When the reaction [C4H9S]* + MoCl5 → Cl* + [C4H9S]MoCl4 at a full inhibitor layer of butanethiol (bound by BuSH → C4H9S* + ½ H2; 5.9 per nm²) on bare Cu(100) slab (in-plane cell area 1.01 nm², pressure of the gas 10 Pa) is calculated with transition-state theory on rev-vdW-DF2//r2SCAN+rVV10 (remark: not checked against measurements; a lower path may exist; an inhibitor lifts off the surface, over an unknown barrier; each molecule is taken to wait as the bound ion; from a constrained structure, not a true saddle; includes a rearrangement of the surface; other bonds change too; the adsorbed precursor is ionized, so this holds only at about one per cell; the top may be a constrained point on the way into the layer; with estimated vibrations), the activation energy for reaction out of the adsorbed state from the Arrhenius equation at 400 °C is 2.03 eV and the log10 of the rate constant from the adsorbed state in s⁻¹ at 400 °C is -3.0.

We ran transition-state theory on optB88-vdW//r2SCAN+rVV10 on the reaction C5H9O2* + H2 → tBuCOOH + H* at a full inhibitor layer of pivalic acid (bound by tBuCOOH → C5H9O2* + ½ H2; 3.9 per nm²) on TiN (100), bare (in-plane cell area 1.78 nm², pressure of the gas 10 Pa) (remark: r2SCAN+rVV10 missed its lab check on layers' densities and losses; a higher saddle may lie on the way; the reference surface relaxed to a lower form) and found that its activation energy for reaction out of the adsorbed state from the Arrhenius equation at 250 °C is 1.97 eV, its log10 of the rate constant from the adsorbed state in s⁻¹ at 250 °C is -7.1, its decadic logarithm of the reverse reaction rate constant, k in s⁻¹, at 250 °C is 12.8 and its log10 of the reaction probability at 250 °C is -20.4.

We ran transition-state theory on rev-vdW-DF2//r2SCAN+rVV10 on the reaction C4H7O2* + H2 → nPrCOOH + H* at a full inhibitor layer of butanoic acid (bound by nPrCOOH + OH* → C4H7O2* + H2O; 3.4 per nm²) on amorphous SiO2 surface with an OH density of 4.1 nm⁻² (in-plane cell area 1.45 nm², pressure of the gas 10 Pa) (remark: r2SCAN+rVV10 missed its lab check on layers' densities and losses; a lower path may exist; one patch of a glass that a learned potential made; the saddle covers only part of the step; the slab has a lower form) and found that its activation energy for reaction out of the adsorbed state from the Arrhenius equation at 250 °C is 1.50 eV, its log10 of the rate constant from the adsorbed state in s⁻¹ at 250 °C is -4.7, its decadic logarithm of the reverse reaction rate constant, k in s⁻¹, at 250 °C is 5.3 and its log10 of the reaction probability at 250 °C is -17.2.

We ran transition-state theory on HSE06-D3(BJ)//r2SCAN+rVV10 on the reaction N-H* + MoCl5 → N-MoCl4* + HCl at a full inhibitor layer of phenol (bound by phenol → C6H5O* + H*; 1.7 per nm²), less one molecule per cell, on amorphous Si3N4 with 4.3×10¹⁴ cm⁻² NH2 and 4.3×10¹⁴ cm⁻² NH (in-plane cell area 1.16 nm², pressure of the gas 10 Pa) (remark: not checked against measurements; its edge-sharing tetrahedra may be unusually reactive; its electronic state is in doubt; one patch of a glass that a learned potential made; the slab has a lower form; with estimated vibrations) and found that its activation energy for reaction out of the adsorbed state from the Arrhenius equation at 400 °C is 0.63 eV and its log10 of the rate constant from the adsorbed state in s⁻¹ at 400 °C is 8.5.

We ran transition-state theory on optB88-vdW//r2SCAN+rVV10 on the reaction O-H* + Ru(EtCp)2 → O-Ru(EtCp)* + EtCpH (Ru(EtCp)2 = bis(ethylcyclopentadienyl)ruthenium) on monoclinic HfO2(001) (aminated, bridging NH2: 3.8 nm⁻², bridging OH: 3.8 nm⁻²) (in-plane cell area 1.06 nm², pressure of the gas 10 Pa) (remark: r2SCAN+rVV10 missed its lab check on sticking probabilities; a higher saddle may lie on the way; crowded by its periodic images; the slab has a lower form) and found that its activation energy for reaction out of the adsorbed state from the Arrhenius equation at 250 °C is 2.14 eV, its log10 of the rate constant from the adsorbed state in s⁻¹ at 250 °C is -7.4, its decadic logarithm of the reverse reaction rate constant, k in s⁻¹, at 250 °C is 6.0 and its log10 of the reaction probability at 250 °C is -15.5.

We ran transition-state theory on ωB97M-V//r2SCAN+rVV10 on the reaction C4H7O2* + H2 → nPrCOOH + H* at a full inhibitor layer of butanoic acid (bound by nPrCOOH + OH* → C4H7O2* + H2O; 4.5 per nm²) on amorphous Al2O3 surface with an OH density of 7.2 nm⁻² (in-plane cell area 1.11 nm², pressure of the gas 10 Pa) (remark: r2SCAN+rVV10 missed its lab check on layers' densities and losses; a higher saddle may lie on the way; one patch of a glass that a learned potential made; the reference surface relaxed to a lower form; the slab has a lower form) and found that its activation energy for reaction out of the adsorbed state from the Arrhenius equation at 250 °C is 2.07 eV, its log10 of the rate constant from the adsorbed state in s⁻¹ at 250 °C is -8.5, its decadic logarithm of the reverse reaction rate constant, k in s⁻¹, at 250 °C is 7.0 and its log10 of the reaction probability at 250 °C is -22.0.

We ran transition-state theory on optB88-vdW//r2SCAN+rVV10 on the reaction Rh(acac)3 → C15H20O6Rh* + H* (by C-H scission; Rh(acac)3 = tris(acetylacetonato)rhodium) on bare Ru(0001) slab (in-plane cell area 1.57 nm², pressure of the gas 10 Pa) (remark: r2SCAN+rVV10 missed its lab check on sticking probabilities; crowded by its periodic images; the adsorbed molecule has a nearly broken bond; with estimated vibrations) and found that its activation energy for reaction out of the adsorbed state from the Arrhenius equation at 250 °C is 0.84 eV and its log10 of the rate constant from the adsorbed state in s⁻¹ at 250 °C is 4.9.

When the reaction HfCl4 → HfCl3* + Cl* at a full inhibitor layer of pyridine (bound by pyridine → C5H4N* + H*; 3.8 per nm²), less one molecule per cell, on clean C54-TiSi2(001) surface (in-plane cell area 1.57 nm², pressure of the gas 10 Pa) is calculated with transition-state theory on rev-vdW-DF2//r2SCAN+rVV10 (remark: not checked against measurements; a higher saddle may lie on the way; the slab has a lower form; with estimated vibrations), the activation energy for reaction out of the adsorbed state from the Arrhenius equation at 250 °C is 1.58 eV, the log10 of the rate constant from the adsorbed state in s⁻¹ at 250 °C is -2.1 and the log10(forward TOF / s⁻¹) at 250 °C, without the back reaction is -2.1.

We ran transition-state theory on r2SCAN+rVV10 on the reaction C4H4N* + H2O → pyrrole + OH* at a full inhibitor layer of pyrrole (bound by pyrrole → C4H4N* + ½ H2; 4.7 per nm²) on bare W(110) slab (in-plane cell area 1.48 nm², pressure of the gas 10 Pa) (remark: this method missed its lab check on layers' densities and losses) and found that its activation energy for reaction out of the adsorbed state from the Arrhenius equation at 250 °C is 0.57 eV, its log₁₀ of the Arrhenius prefactor for the surface reaction starting from the adsorbed state, in s⁻¹, at 250 °C is 10.9, its log10 of the rate constant from the adsorbed state in s⁻¹ at 250 °C is 5.4, its decadic logarithm of the reverse reaction rate constant, k in s⁻¹, at 250 °C is 0.4, its Arrhenius desorption energy E_des of the gaseous product, T = 250 °C is 1.66 eV and its log10 A (s⁻¹) for desorption of the gaseous product at 250 °C is 19.3.

We ran transition-state theory on HSE06-D3(BJ)//r2SCAN+rVV10 on the reaction Ru(C5H5)* + H2 → RuH* + CpH on amorphous WO3 with 4.1 OH per nm² (a model of tungsten's native oxide), carrying the product of O-H* + RuCp2 → O-Ru(C5H5)* + CpH (in-plane cell area 1.46 nm², pressure of the gas 10 Pa) (remark: not checked against measurements; its electronic state is in doubt; one patch of a glass that a learned potential made; the precursor's own reaction is doubtful; with estimated vibrations) and found that its activation energy for reaction out of the adsorbed state from the Arrhenius equation at 250 °C is 1.19 eV, its log10 of the rate constant from the adsorbed state in s⁻¹ at 250 °C is -1.7, its decadic logarithm of the reverse reaction rate constant, k in s⁻¹, at 250 °C is 4.6, its Arrhenius desorption energy E_des of the gaseous product, T = 250 °C is 3.16 eV, its log10 of the desorption rate constant of the gaseous product in s⁻¹ at 250 °C is -12.3 and its log10(forward TOF / s⁻¹) at 250 °C, without the back reaction is -8.5.

When the reaction MoO2Cl2 → MoOCl2* + O* at a full inhibitor layer of octylphosphonic acid (bound by OctPO3H2 → PC8H18O3* + ½ H2; 5.9 per nm²) on bare Mo(110) slab (in-plane cell area 1.54 nm², pressure of the gas 10 Pa) is calculated with transition-state theory on r2SCAN+rVV10 (remark: not checked against measurements; a structure isn't fully relaxed; from a constrained structure, not a true saddle; the inhibitors move aside, over an unknown barrier; with estimated vibrations), the activation energy for reaction out of the adsorbed state from the Arrhenius equation at 400 °C is 3.96 eV, the log₁₀ of the Arrhenius prefactor for the surface reaction starting from the adsorbed state, in s⁻¹, at 400 °C is 11.5, the log10 of the rate constant from the adsorbed state in s⁻¹ at 400 °C is -18.2 and the log10 of the reaction probability at 400 °C is -31.2.

We ran transition-state theory on optB88-vdW//r2SCAN+rVV10 on the reaction Ru(EtCp)2 → C14H17Ru* + H* (by C-H scission, and then H2O leaves to the gas; Ru(EtCp)2 = bis(ethylcyclopentadienyl)ruthenium) at a full inhibitor layer of 3-hexyne (bound by hexyne + H* → C6H11*; 2.7 per nm²), less one molecule per cell, on OH-terminated a-MoO3 (4.1 OH/nm²) as a model for molybdenum native oxide (in-plane cell area 1.46 nm², pressure of the gas 10 Pa) (remark: not checked against measurements; from a constrained structure, not a true saddle; its electronic state is in doubt; one patch of a glass that a learned potential made; with estimated vibrations) and found that its activation energy for reaction out of the adsorbed state from the Arrhenius equation at 250 °C is 1.42 eV, its log10 of the rate constant from the adsorbed state in s⁻¹ at 250 °C is -0.1, its decadic logarithm of the reverse reaction rate constant, k in s⁻¹, at 250 °C is 5.1 and its log10 of the reaction probability at 250 °C is -9.2.

When the reaction Ru(EtCp)* + H2 → RuH(EtCp)* + H* (with that H on an atom that held the fragment) on Cu2O(100) with 5.6 bridging OH per nm² (a model of copper's native oxide), carrying the product of O-H* + Ru(EtCp)(dmpd) → O-Ru(EtCp)* + Hdmpd (1.43 nm² cell, gas at 10 Pa) is calculated with transition-state theory on rev-vdW-DF2//r2SCAN+rVV10 (remark: not checked against measurements; the precursor's own reaction is doubtful), the activation energy for reaction out of the adsorbed state from the Arrhenius equation at 250 °C is 0.97 eV, the log10 of the rate constant from the adsorbed state in s⁻¹ at 250 °C is 1.6, the decadic logarithm of the reverse reaction rate constant, k in s⁻¹, at 250 °C is 4.9 and the log10(forward TOF / s⁻¹) at 250 °C, without the back reaction is -6.3.

We ran transition-state theory on optB88-vdW//r2SCAN+rVV10 on the reaction O-H* + Ru(EtCp)2 → O-Ru(EtCp)* + EtCpH (Ru(EtCp)2 = bis(ethylcyclopentadienyl)ruthenium) at a full inhibitor layer of aniline (bound by aniline + OH* → C6H6N* + H2O; 4.3 per nm²), less one molecule per cell, on amorphous InGaZnO4 surface with an OH density of 6.9 nm⁻² (in-plane cell area 1.16 nm², pressure of the gas 10 Pa) (remark: not checked against measurements; a spectator ligand has slipped on or left its metal; an upper limit; crowded by its periodic images; from a constrained structure, not a true saddle; one patch of a glass that a learned potential made; the slab has a lower form; with estimated vibrations) and found that its activation energy for reaction out of the adsorbed state from the Arrhenius equation at 250 °C is 3.24 eV and its log10 of the rate constant from the adsorbed state in s⁻¹ at 250 °C is -18.5.

When the reaction MoO2(acac)2 → MoC10H14O5* + O* (MoO2(acac)2 = bis(acetylacetonato)dioxomolybdenum) on H-passivated Si(100)-2×1 with each dimer atom bonded to one H (in-plane cell area 2.36 nm², pressure of the gas 10 Pa) is calculated with transition-state theory on rev-vdW-DF2//r2SCAN+rVV10 (remark: this method missed its lab check on sticking probabilities), the activation energy for reaction out of the adsorbed state from the Arrhenius equation at 250 °C is 0.55 eV, the log10 of the rate constant from the adsorbed state in s⁻¹ at 250 °C is 6.2 and the log10(forward TOF / s⁻¹) at 250 °C, without the back reaction is -1.3.

We ran transition-state theory on r2SCAN+rVV10 on the reaction Ru(EtCp)2 → C14H17Ru* + H* (by C-H scission, and then H2O leaves to the gas; Ru(EtCp)2 = bis(ethylcyclopentadienyl)ruthenium) at a full inhibitor layer of (dimethylamino)trimethylsilane (bound by SiMe3(NMe2) + H* → SiC3H9* + C2H7N; 2.8 per nm²), less one molecule per cell, on wurtzite CoO(0001) with 5.7 bridging OH per nm² (a model of native cobalt oxide) (in-plane cell area 1.40 nm², pressure of the gas 10 Pa) (remark: not checked against measurements; with estimated vibrations) and found that its activation energy for reaction out of the adsorbed state from the Arrhenius equation at 250 °C is 0.69 eV, its log₁₀ of the Arrhenius prefactor for the surface reaction starting from the adsorbed state, in s⁻¹, at 250 °C is 12.6, its log10 of the rate constant from the adsorbed state in s⁻¹ at 250 °C is 5.9, its decadic logarithm of the reverse reaction rate constant, k in s⁻¹, at 250 °C is 11.7, its Arrhenius desorption energy E_des of the gaseous product, T = 250 °C is 0.70 eV and its log10 A (s⁻¹) for desorption of the gaseous product at 250 °C is 17.1.

When the reaction Hf(NMe2)4 → C8H23HfN4* + H* (by C-H scission; Hf(NMe2)4 = tetrakis(dimethylamido)hafnium) at a full inhibitor layer of butanethiol (bound by BuSH → C4H9S* + H*; 3.6 per nm²) on bare Si-Co-Si-terminated CoSi2(111) surface (in-plane cell area 1.10 nm², pressure of the gas 10 Pa) is calculated with transition-state theory on optB88-vdW//r2SCAN+rVV10 (remark: not checked against measurements; from a constrained structure, not a true saddle; with estimated vibrations), the activation energy for reaction out of the adsorbed state from the Arrhenius equation at 250 °C is 2.07 eV, the log10 of the rate constant from the adsorbed state in s⁻¹ at 250 °C is -13.5 and the log10 of the reaction probability at 250 °C is -22.8.

When the reaction Si-H* + MoF6 → Si-F* + MoHF5 on Si0.5Ge0.5(100)-(2×1) with the dangling bond of each dimer atom saturated by one H (in-plane cell area 1.22 nm², pressure of the gas 10 Pa) is calculated with transition-state theory on optB88-vdW//r2SCAN+rVV10 (remark: r2SCAN+rVV10 missed its lab check on sticking probabilities; an electron probably moves on adsorption; one random arrangement of the alloy; the path was followed in a higher electronic state), the activation energy for reaction out of the adsorbed state from the Arrhenius equation at 250 °C is 0.97 eV and the log10 of the rate constant from the adsorbed state in s⁻¹ at 250 °C is 1.7.